Calculated properties

Ru<sub>3</sub>CuAl<sub>8</sub> (Immm, No. 71) by r²SCAN+SOC -> electronic DOS in a window of about ±0.4 eV centered on the Fermi energy 0.228 states/eV per atom